Computed values

Formula, Space group, System, Functional, Remark, Result
a-InGaZnO (In:Ga:Zn = 2:3:1), -, "Ga atom (bonded to 4 O; 3.96 Å from the defect) at an O vacancy holding one H (charge +1; as H on metal; the missing O was bonded to 1 In, 2 Ga and 1 Zn; nearest metals Ga at 2.0 Å, Ga at 2.2 Å, Zn at 2.2 Å, In at 2.6 Å and Ga at 2.9 Å)", r²SCAN, such values missed their lab check; a learned potential made the glass; includes a lasting rearrangement of the glass, nuclear quadrupole coupling constant C_Q of ⁷¹Ga 16.6 MHz; quadrupolar asymmetry parameter η_Q 0.32
copper (Cu), "Fm-3m, No. 225", "B at an interstitial site, most stable site, B next to 6 Cu, B taken from α-rhombohedral B", r2SCAN+rVV10 on rescaled r2SCAN geometries, the same calculation in r2SCAN missed its lab check on heats of solution, E_sol (no ZPE) 1.76 eV
P in place of one Si atom 2.6 Å below the Si-terminated MnP-type RhSi(011) surface, -, axes b < a < c, r2SCAN+rVV10 on rescaled rev-vdW-DF2 geometries, the same calculation in rev-vdW-DF2 missed its lab check on pure metals, "substitutional impurity formation energy (μ_P set by gaseous PH3 minus 3/2 H2, μ_Si by bulk solid Si) 0.11 eV; E_seg (vs. equivalent site 4.2 Å deep, negative when this site is preferred) 0.14 eV"
rock-salt GaN co-doped with 4.17 at.% Zn and 4.17 at.% Si (cation basis), -, "stress-free, one quasi-random Ga44Zn2Si2N48 cell", HSE06 on r2SCAN+rVV10 geometries, this method missed its lab check, calculated E_g (counting any defect levels) 1.75 eV